With r2SCAN, we obtain for Al₄PdLa (Pmma) an imaginary part of the dielectric constant due to interband transitions at 0.5 eV of 47, an imaginary part of the dielectric constant due to interband transitions at 0.75 eV of 32, an imaginary part of the dielectric constant due to interband transitions at 1 eV of 36, an imaginary part of the dielectric constant due to interband transitions at 1.25 eV of 35, an imaginary part of the dielectric constant due to interband transitions at 1.5 eV of 33 and an imaginary part of the dielectric constant due to interband transitions at 2 eV of 29.